Computed values

[HSE06@PBE] Ag2CO3 (P21/m): calculated lowest direct band-gap energy E_dir = 2.584 eV
[PBE+D3(BJ)] rhombohedral Bi1 S1 Sc1 Te2 (R3m), sheet, number of layers: 2: mean NN distance = 2.866 Å, out-of-plane distance between the outermost atoms = 16.69 Å, average layer-to-layer distance = 9.835 Å
[DFT (r2SCAN)] Sn2GeSi5 (Cmm2), neutral Sn vacancy, 32-atom cell, from the pure elements: formation energy = 2.5 eV
[DFT (PBEsol)] rhombohedral ordered In0.2Al0.8N (R-3m), neutral Al-site vacancy (site 2 of 2), pure-element reservoirs, 40-atom supercell (remark: doubtful): formation energy = 7.9 eV
[DFT (PBEsol)] AlGa2BNP3 (Pm): average volume per atom = 16 Å³/atom
[HSE06@PBE] trigonal ordered WSe0.25Te1.75 (P3m1): calculated largest energy gap near the Fermi level = 0.946 eV, calculated gap between the highest occupied and lowest unoccupied levels = 0.946 eV
[DFT-LDA] rhombohedral ordered LiMg0.75Cd0.25 (R-3m), neutral Li-site vacancy (next to 1 Cd, 6 Li and 7 Mg), 32-atom simulation cell: mean outward displacement of first-shell atoms from the defect site = -0.027 Å, largest displacement magnitude among host-lattice atoms = 0.198 Å
[hybrid DFT (HSE06)] cinnabar (HgS) (P3_221) (remark: doubtful: the result may owe much to the strain of another method's geometry): calculated largest energy gap near the Fermi level = 2.517 eV, calculated gap between the highest occupied and lowest unoccupied levels = 2.517 eV [observed: band gap 2.1 eV (cinnabar (alpha), direct)]
[DFT (PBEsol)] tetragonal Cr1 F6 Li2 (P4_2/mnm): calculated bandgap energy = 0.0 eV
[DFT-LDA] Sn4GeS3Te2 (R3m), (010) surface, 4.2 Å film: electron affinity χ = 4.0 eV
[DFT (r2SCAN)] orthorhombic Fe2 Ni1 (Immm): near-Fermi-level density of states (DOS, window half-width ≈ 0.2 eV) = 0.651 states/eV per atom, average vF = 3.956 10⁵ m/s, degree of spin polarisation around EF = -61.17 %, largest local magnetic moment (spin contribution) = 2.872 μ_B
[DFT (PBEsol)] arsenopyrite-type FeSbS, (010) surface plane, 5.8 Å thick layer (remark: doubtful: the gap is so narrow that the bands may be crossed or inverted): calculated bandgap energy = 0.1 eV
[B3LYP] orthorhombic Al1 B1 N2 (Pmn2_1): calculated bandgap energy = 6.1 eV
[RPBE] 4H hexagonal Ag, (0001) surface plane, 7.2 Å thick layer: surface formation energy = 0.5 J/m² [observed: Ag (Fm-3m): mean surface energy 1.14 J/m²]
[DFT (r2SCAN)] Y2AlSi2 (C2/m), Ga substituting for Si, 1 in 14: cell parameter a = 7.012 Å, b = 8.780 Å, cell length c = 4.088 Å, mean distance between the dopant and its 3 nearest neighbours = 2.558 Å, volumetric strain based on volume per atom = 0.420 %
[MACE-MPA-0 (machine-learned potential)] Ge1 Se1, Pb incorporated on the Ge sublattice in a sheet, on 1 of 16 sublattice sites (remark: doubtful: it relaxed to a cell whose proportions differ from the given one's by over 8%): substitutional energy = -0.5 eV
[DFT (PBEsol)] zinc blende Si0.5Ge0.5, (110) surface plane, 5.9 Å film with H-terminated surfaces: electron affinity χ = 3.2 eV
[PBE+D3(BJ)] monoclinic Ge1 Se6 Sn2 (C2/m), sheet, 1 ML: calculated bandgap energy = 0.4 eV
[DFT (PBE)] monoclinic Co1 Ge1 Ni1 Si1 (P2_1/m), (010) surface plane, 6.5 Å thick layer: WF = 4.6 eV
[DFT (r2SCAN)] monoclinic C2 Hf5 N4 V1 (Cm), Ti incorporated on the Hf sublattice (site 3 of 5), on 1 of 15 sublattice sites (remark: doubtful: it includes the strain energy of another functional's geometry): substitutional energy = 0.7 eV
[DFT (r2SCAN)] Cs2SnSe3 (C2/m), Sr substituting for Cs (7-fold site), 25% Sr: total spin magnetic moment of the cell = 1 μ_B, largest local magnetic moment (spin contribution) = 0.220 μ_B
[DFT (PBEsol)] orthorhombic C1 N2 Ta3 (Amm2), (010) surface plane, 4.6 Å thick layer: WF = 4.4 eV
[DFT-LDA] monoclinic Mg1 Pb4 S2 Se4 Sn1 (P2/m): heat of formation = -0.7 eV/atom
[DFT-LDA] orthorhombic Al2 As1 In2 P3 (Amm2), neutral Al-site vacancy (next to 2 As and 2 P), pure-element reservoirs, 32-atom supercell (remark: doubtful: it includes the strain energy of another functional's geometry): formation energy = 4.6 eV